First-principles data

Formula & Symmetry & Case & Theory & Remark & Result \\
\hline
monoclinic ZrO$_2$ & P2$_1$/c, monoclinic & Pt-for-Zr substitution ($\mathrm{Pt_{Zr}}$), overall spin moment 1 μB when the defect charge is -3, 0 μB when it is -4, metastable arrangement when it is -3 & r²SCAN & it has rearranged away from the named sites; one charge is never the lowest (negative U); such barriers missed their lab check, and real ones can be far lower & classical electron trapping barrier from configuration-coordinate potential energy curves, defect charge -3 before capture 0.00 eV; Marcus activation energy for electron capture by the defect in charge state -3 0.00 eV \\
α-quartz SiO$_2$ & P3$_2$21, trigonal & C-for-Si substitution paired with a F-for-O substitution ($\mathrm{C_{Si}}$–$\mathrm{F_{O}}$), overall spin moment 0 μB when the defect charge is +1, 1 μB when it is 0, metastable arrangement when it is +1 & HSE & it has rearranged away from the named sites; such barriers missed their lab check, and real ones can be far lower & classical h⁺ capture barrier (CCD curve crossing, q$_{initial}$ = 0) 0.75 eV; Marcus hole-capture barrier, q = 0 0.80 eV \\
zinc-blende GaAs & F$\bar{4}$3m, cubic & Au-for-Ga substitution ($\mathrm{Au_{Ga}}$), total spin moment of 2 μB in the 0 charge state and 1 μB in the -1 charge state & HSE & the spin is unsure; from an extrapolated curve; such barriers missed their lab check, and real ones can be far lower & classical electron trapping barrier from configuration-coordinate potential energy curves, defect charge 0 before capture 1.44 eV; classical h⁺ capture barrier (CCD curve crossing, q$_{initial}$ = -1) 0.21 eV \\
ferroelectric orthorhombic HfO$_2$ & - & W-for-Hf substitution ($\mathrm{W_{Hf}}$), total spin moment of 1 μB in the +1 charge state and 2 μB in the 0 charge state & r²SCAN & from an extrapolated curve; such barriers missed their lab check, and real ones can be far lower & classical h⁺ capture barrier (CCD curve crossing, q$_{initial}$ = 0) 1.09 eV \\
3C-SiC & F-43m & Mn on Si's site, net spin 2 μB at charge +1 and 3 μB at charge 0 & HISS & from an extrapolated curve; such barriers missed their lab check, and real ones can be far lower & classical electron trapping barrier from configuration-coordinate potential energy curves, defect charge +1 before capture 0.87 eV \\
wurtzite ZnO & P63mc & F on O's site next to a vacancy of Zn, net spin 1 μB at charge 0 and 0 μB at charge -1 & DD-r²SCAN & the carrier changes its orbital on the way; such barriers missed their lab check, and real ones can be far lower & classical electron trapping barrier from configuration-coordinate potential energy curves, defect charge 0 before capture 0.26 eV; Marcus activation energy for electron capture by the defect in charge state 0 0.43 eV; Marcus hole-capture barrier, q = -1 0.05 eV \\
cubic magnesium oxide (MgO) & Fm$\bar{3}$m, cubic & Nb-for-Mg substitution ($\mathrm{Nb_{Mg}}$), total spin moment of 1 μB in the +2 charge state and 2 μB in the +1 charge state & r²SCAN & the carrier changes its orbital on the way; from an extrapolated curve; such barriers missed their lab check, and real ones can be far lower & classical electron trapping barrier from configuration-coordinate potential energy curves, defect charge +2 before capture 0.49 eV; classical h⁺ capture barrier (CCD curve crossing, q$_{initial}$ = +1) 0.57 eV \\
hafnium zirconium oxide (HfZrO$_4$) & Pc, monoclinic & O vacancy defect paired with an O vacancy defect ($\mathrm{Vac_{O}}$–$\mathrm{Vac_{O}}$), on the O site with 2 Hf + 1 Zr neighbours at a mean 2.11 Å and the O site with 2 Hf + 2 Zr neighbours at a mean 2.19 Å, net spin 1 μB at charge -1 and 0 μB at charge -2, metastable configuration at charge -1 & HSE & one charge is never the lowest (negative U); such barriers missed their lab check, and real ones can be far lower & classical electron trapping barrier from configuration-coordinate potential energy curves, defect charge -1 before capture 0.00 eV; Marcus activation energy for electron capture by the defect in charge state -1 0.00 eV \\
cubic Sc$_2$O$_3$ & - & Zr-for-Sc substitution ($\mathrm{Zr_{Sc}}$), Sc site with O coordination number 6 and average bond distance 2.12 Å, supercell moment 0 μB for charge +1, 1 μB for charge 0 & DD-r²SCAN & one charge is never the lowest (negative U); from an extrapolated curve; such barriers missed their lab check, and real ones can be far lower & classical electron trapping barrier from configuration-coordinate potential energy curves, defect charge +1 before capture 0.02 eV; Marcus activation energy for electron capture by the defect in charge state +1 0.03 eV \\
cubic BN & F$\bar{4}$3m, cubic & Co-for-B substitution ($\mathrm{Co_{B}}$), total spin moment of 1 μB in the +1 charge state and 2 μB in the 0 charge state & DD-r²SCAN & from an extrapolated curve; such barriers missed their lab check, and real ones can be far lower & classical h⁺ capture barrier (CCD curve crossing, q$_{initial}$ = 0) 0.38 eV \\
hexagonal La2O3 & P-3m1 & Co on La's site, net spin 5 μB at charge +3 and 6 μB at charge +2 & r²SCAN & the same atoms are lower as another defect; may be a broken-symmetry spin state; the spin is unsure; one charge would lose its carrier to a band; the host also self-traps holes; from an extrapolated curve; such barriers missed their lab check, and real ones can be far lower & classical h⁺ capture barrier (CCD curve crossing, q$_{initial}$ = +2) 0.25 eV; Marcus hole-capture barrier, q = +2 0.24 eV \\
cubic diamond (C) & - & substitutional Mg atom paired with a lattice vacancy ($\mathrm{Mg_{C}}$–$\mathrm{Vac_{C}}$), total spin moment of 2 μB in the -2 charge state and 1 μB in the -3 charge state & HISS & an unsure charge correction; from an extrapolated curve; such barriers missed their lab check, and real ones can be far lower & classical electron trapping barrier from configuration-coordinate potential energy curves, defect charge -2 before capture 2.15 eV \\
c-Si & - & substitutional C atom paired with a substitutional N atom ($\mathrm{C_{Si}}$–$\mathrm{N_{Si}}$), total spin moment of 1 μB in the 0 charge state and 0 μB in the -1 charge state & r²SCAN & from an extrapolated curve; such barriers missed their lab check, and real ones can be far lower & classical h⁺ capture barrier (CCD curve crossing, q$_{initial}$ = -1) 0.29 eV \\
β-Si3N4 & P63/m & interstitial H next to interstitial H, net spin 1 μB at charge -1 and 0 μB at charge -2, in a metastable form at charge -1 & HISS & one charge is never the lowest (negative U); the pair isn't bound at some charges; such barriers missed their lab check, and real ones can be far lower & classical electron trapping barrier from configuration-coordinate potential energy curves, defect charge -1 before capture 0.38 eV; Marcus activation energy for electron capture by the defect in charge state -1 0.74 eV \\
cubic ZnS & - & N-for-S substitution ($\mathrm{N_{S}}$), total spin moment of 1 μB in the +2 charge state and 0 μB in the +1 charge state & HSE & it has rearranged away from the named sites; such barriers missed their lab check, and real ones can be far lower & classical h⁺ capture barrier (CCD curve crossing, q$_{initial}$ = +1) 0.24 eV \\
wurtzite GaN & P6$_3$mc, hexagonal & Mn-for-Ga substitution paired with a Sn-for-Ga substitution ($\mathrm{Mn_{Ga}}$–$\mathrm{Sn_{Ga}}$), total spin moment of 4 μB in the +1 charge state and 5 μB in the 0 charge state & r²SCAN & such barriers missed their lab check, and real ones can be far lower & classical electron trapping barrier from configuration-coordinate potential energy curves, defect charge +1 before capture 0.19 eV; Marcus activation energy for electron capture by the defect in charge state +1 0.22 eV; Marcus hole-capture barrier, q = 0 0.08 eV \\
bixbyite In$_2$O$_3$ & - & Sn-for-In substitution paired with an In vacancy defect ($\mathrm{Sn_{In}}$–$\mathrm{Vac_{In}}$), on In bonded to 6 O at 2.18 Å on average and In bonded to 6 O at 2.19 Å on average, magnetization 1 μB per cell at charge +1 and 0 μB per cell at charge 0 & HSE & one charge is never the lowest (negative U); a lower electronic state was found; such barriers missed their lab check, and real ones can be far lower & classical electron trapping barrier from configuration-coordinate potential energy curves, defect charge +1 before capture 0.10 eV; Marcus activation energy for electron capture by the defect in charge state +1 0.09 eV \\
argutite (GeO$_2$) & - & Hg-for-Ge substitution ($\mathrm{Hg_{Ge}}$), total spin moment of 0 μB in the +2 charge state and 1 μB in the +1 charge state & HISS & such barriers missed their lab check, and real ones can be far lower & classical h⁺ capture barrier (CCD curve crossing, q$_{initial}$ = +1) 0.08 eV; Marcus hole-capture barrier, q = +1 0.08 eV \\
monoclinic Ga$_2$O$_3$ & - & S-for-O substitution paired with a Ga vacancy defect ($\mathrm{S_{O}}$–$\mathrm{Vac_{Ga}}$), Ga site with 4 O neighbours at a mean 1.84 Å and O site with 3 Ga neighbours at a mean 1.87 Å, magnetic moment 0 μ_B at q = +1 and 1 μ_B at q = 0 & DD-r²SCAN & one charge is never the lowest (negative U); the same atoms are lower as another defect; a lower electronic state was found; it has rearranged away from the named sites; from an extrapolated curve; such barriers missed their lab check, and real ones can be far lower & classical electron trapping barrier from configuration-coordinate potential energy curves, defect charge +1 before capture 0.44 eV; Marcus activation energy for electron capture by the defect in charge state +1 0.27 eV \\
monoclinic indium gallium zinc oxide (InGaZnO$_4$) & P2/m, monoclinic & Zn antisite on the Ga site paired with a Ga vacancy defect ($\mathrm{Zn_{Ga}}$–$\mathrm{Vac_{Ga}}$), cation-ordered cell, M = 2 μB at charge 0, M = 1 μB at charge -1 & HISS & the carrier changes its orbital on the way; one vibration describes it poorly; from an extrapolated curve; such barriers missed their lab check, and real ones can be far lower & classical h⁺ capture barrier (CCD curve crossing, q$_{initial}$ = -1) 0.01 eV \\
rutile TiO$_2$ & P4$_2$/mnm, tetragonal & Mo-for-Ti substitution ($\mathrm{Mo_{Ti}}$), total spin moment of 1 μB in the +1 charge state and 2 μB in the 0 charge state & r²SCAN & depends on the cell's size; from an extrapolated curve; such barriers missed their lab check, and real ones can be far lower & classical electron trapping barrier from configuration-coordinate potential energy curves, defect charge +1 before capture 0.03 eV; Marcus activation energy for electron capture by the defect in charge state +1 0.04 eV \\
wurtzite AlN & P63mc & Zn on Al's site next to a vacancy of N, net spin 1 μB at charge -1 and 0 μB at charge -2 & HISS & such barriers missed their lab check, and real ones can be far lower & classical electron trapping barrier from configuration-coordinate potential energy curves, defect charge -1 before capture 0.03 eV; Marcus activation energy for electron capture by the defect in charge state -1 0.03 eV \\
alpha-Al$_2$O$_3$ & R$\bar{3}$c, rhombohedral & F-for-O substitution paired with an O vacancy defect ($\mathrm{F_{O}}$–$\mathrm{Vac_{O}}$), overall spin moment 0 μB when the defect charge is +3, 1 μB when it is +2, metastable arrangement when it is +3 & r²SCAN & the pair isn't bound at some charges; such barriers missed their lab check, and real ones can be far lower & classical electron trapping barrier from configuration-coordinate potential energy curves, defect charge +3 before capture 2.20 eV; Marcus activation energy for electron capture by the defect in charge state +3 1.90 eV; classical h⁺ capture barrier (CCD curve crossing, q$_{initial}$ = +2) 0.08 eV; Marcus hole-capture barrier, q = +2 0.07 eV \\
α-Ge & - & substitutional P atom paired with a substitutional P atom ($\mathrm{P_{Ge}}$–$\mathrm{P_{Ge}}$), total spin moment of 0 μB in the +2 charge state and 1 μB in the +1 charge state & DD-r²SCAN & the pair isn't bound at some charges; such barriers missed their lab check, and real ones can be far lower & classical h⁺ capture barrier (CCD curve crossing, q$_{initial}$ = +1) 0.06 eV \\
cubic GaP & - & Sb-for-Ga substitution ($\mathrm{Sb_{Ga}}$), total spin moment of 0 μB in the +2 charge state and 1 μB in the +1 charge state & HISS & from an extrapolated curve; such barriers missed their lab check, and real ones can be far lower & classical electron trapping barrier from configuration-coordinate potential energy curves, defect charge +2 before capture 1.20 eV \\
zinc-blende InP & - & Re-for-In substitution ($\mathrm{Re_{In}}$), total spin moment of 1 μB in the +1 charge state and 0 μB in the 0 charge state & DD-r²SCAN & such barriers missed their lab check, and real ones can be far lower & classical electron trapping barrier from configuration-coordinate potential energy curves, defect charge +1 before capture 1.39 eV; Marcus activation energy for electron capture by the defect in charge state +1 1.57 eV; Marcus hole-capture barrier, q = 0 0.67 eV \\
cubic Y$_2$O$_3$ & Ia$\bar{3}$, cubic & Ge-for-Y substitution ($\mathrm{Ge_{Y}}$), Y site with O coordination number 6 and average bond distance 2.28 Å, supercell moment 1 μB for charge -2, 0 μB for charge -3 & HSE & such barriers missed their lab check, and real ones can be far lower & classical electron trapping barrier from configuration-coordinate potential energy curves, defect charge -2 before capture 0.08 eV; Marcus activation energy for electron capture by the defect in charge state -2 0.08 eV \\